{"formula": "C17H13BrO2Se", "sg": "P-1", "xc": "r2SCAN+rVV10", "enthalpy of formation [eV/atom]": -0.03}
{"formula": "TiNi2B4", "sg": "Immm", "xc": "DFT (r2SCAN)", "enthalpy of formation [eV/atom]": -0.58}
{"formula": "intermetallic Sr2Pd4SnBi3", "sg": "P-4m2", "xc": "r2SCAN+rVV10", "interband ε2 at 0.5 eV": 73, "interband ε2 at 0.75 eV": 46, "interband ε2 at 1 eV": 25, "interband ε2 at 1.25 eV": 18, "interband ε2 at 1.5 eV": 15, "interband ε2 at 2 eV": 6.8}
{"formula": "lanthanum iron arsenide LaFe2As2", "sg": "I4/mmm", "xc": "DFT (r2SCAN)", "B0 [GPa]": 88}
{"formula": "intermetallic La2Pd3Al9", "sg": "C2/c", "xc": "DFT (r2SCAN)", "enthalpy of formation [eV/atom]": -0.70}
{"formula": "La3CrWO6S3", "sg": "P63/m", "xc": "DFT (r2SCAN)", "electron effective mass [m₀]": 9.40}
{"formula": "CaLa9Cr5Ti5O30", "sg": "P1", "xc": "r2SCAN+U", "theoretical energy gap [eV]": 0.92}
{"formula": "francium silver indium chloride Fr2AgInCl6", "sg": "Fm-3m", "xc": "r2SCAN+rVV10 shifted to the HSE06 gap", "refractive index in the long-wavelength limit": 1.87, "ε_inf": 3.49, "refractive index n (λ = 589 nm)": 1.92, "direct absorption onset at α = 1 μm⁻¹ [eV]": 3.14, "theoretical absorption onset relative to the band gap [eV]": 0.75, "direct absorption onset at α = 10 μm⁻¹ [eV]": 4.23}